Pt2Au13 [P-1], (11-3) surface | r2SCAN meta-GGA | surface energy σ: 1.0 J/m2
Ga6Se7 [P21/m, No. 11], (001) surface | r²SCAN+rVV10 | surface energy σ: 0.2 J/m2
AgCuCa3 [P21/m, No. 11], (100) surface | r²SCAN+rVV10 | surface energy σ: 0.7 J/m2
barium disilicide [P6/mmm, No. 191], (11-22) surface | r2SCAN meta-GGA | surface energy σ: 0.5 J/m2
Ti4N3 [C2/m, No. 12], (31-1) surface | r2SCAN meta-GGA | surface energy σ: 1.7 J/m2
Ga9Pd2Mg3 [Immm, No. 71], (123) surface | r²SCAN+rVV10 | surface energy σ: 1.0 J/m2
HfTe4 [P4/mcc, No. 124], (110) surface | r2SCAN meta-GGA | surface energy σ: 0.1 J/m2
Hf6ON2 [P-31m, No. 162], (21-31) surface | r²SCAN+rVV10 | surface energy σ: 2.3 J/m2
SnAl3Ca2 [R-3m, No. 166], (0001) surface | r2SCAN meta-GGA | surface energy σ: 0.8 J/m2
Cu3KSb2 [C2/m, No. 12], (001) surface | r2SCAN meta-GGA | surface energy σ: 0.3 J/m2
MoSn2 [P6222], (10-10) surface | r2SCAN meta-GGA | surface energy σ: 1.2 J/m2
PtSbI [Pmmn], (001) surface | r²SCAN+rVV10 | surface energy σ: 0.1 J/m2